First-principles data

[r²SCAN+SOC] IrPd3 in I4/mmm, (100) surface, 3.9 Å film (remark: doubtful: it includes the strain energy of another functional's geometry): specific surface energy = 1.91 J m-2
[HSEsol] Sr2PdCuAs2 in P-6m2, (11-20) surface plane, thickness t = 4.2 Å (remark: doubtful: it includes the strain energy of another functional's geometry): specific surface energy = 0.99 J m-2
[HSE] VW5Mo6 in Immm, (001) surface, 13.3 Å film (remark: doubtful: it includes the strain energy of another functional's geometry): specific surface energy = 3.48 J m-2
[SevenNet-l3i5 (machine-learned potential)] ScPdNiGa in F-43m, (110) surface, 10.9 Å film: specific surface energy = 0.94 J m-2
[PET-MAD-S 1.6 (machine-learned potential)] IrRh in Pmmn, (110) surface, 4.4 Å film: specific surface energy = 2.53 J m-2
[EAM (force field)] Fe2PdNi2 in P4/mbm, (1 0 0) surface plane, thickness t = 10.1 Å: specific surface energy = 1.44 J m-2
[HISS] Cd4HgS3Te2 in Cm, (0 1 0) surface plane, thickness t = 8.6 Å (remark: doubtful: it includes the strain energy of another functional's geometry): specific surface energy = 0.29 J m-2
[r²SCAN] Cr3Pd7 in C2/m, (100) surface, 13.5 Å film (remark: not the ground state): specific surface energy = 1.69 J m-2